First-principles data

Crystal & Space group & System & Method & Result \\
\hline
CaBi2O4 & C2/c, No. 15 & La incorporated on the Ca sublattice (LaCa), at (0.05, 0.1, 0.42), Wyckoff 8f, defect E_form minimized over allowed chemical potentials & r²SCAN with HSE06 band edges & ΔEf(q = +1) with the Fermi energy at the VBM -2.21 eV; ΔEf(q = -1) with the Fermi energy at the VBM 4.55 eV \\
W2CoB2 (001) & Immm, No. 71 & outermost layer CoB2, subsurface W & r2SCAN & vacuum work function 5.20 eV \\